- reaction Ru(cymene)(tmm)* + O* → Ru(tmm)* + cyclo[C(CH(CH3)2)CH(O)CHC(CH3)CHCH]* on Ru(0001), cymene: p-cymene, tmm: trimethylenemethane: harmonic transition-state theory on RPBE//rev-vdW-DF2 (remark: the path may rise further; only an estimate, as no saddle converged) log10 of the forward rate constant in s⁻¹ (200 °C, per site at unit coverages) -4.4, log10 of the forward rate constant in s⁻¹ (300 °C, per site at unit coverages) -1.1, log10 of the forward rate constant in s⁻¹ (400 °C, per site at unit coverages) 1.1, log10 of the backward rate constant in s⁻¹ (300 °C, per site at unit coverages) -6.7
- loss of one H atom from adsorbed CH2N to the Mo(111) surface, leaving HCN* and H*: harmonic transition-state theory on RPBE//rev-vdW-DF2 log10 of the forward rate constant in s⁻¹ (200 °C) 8.2, log10 of the forward rate constant in s⁻¹ (300 °C) 9.1, log10 of the forward rate constant in s⁻¹ (400 °C) 9.7, log10 of the backward rate constant in s⁻¹ (300 °C, per site at unit coverages) 4.7